DFT results

DD-PBE0 on HSE06 geometries run on diamond cubic silicon (space group Fd-3m), interstitial Y, charge +2, spin 1/2, about C3v symmetry, nucleus: Si with 4 Si at 2.31 to 2.54 Å and 1 Y at 2.55 Å, 2.55 Å from the atom with the most spin finished: net spin on the atom (in its Voronoi cell) = 0.030 electrons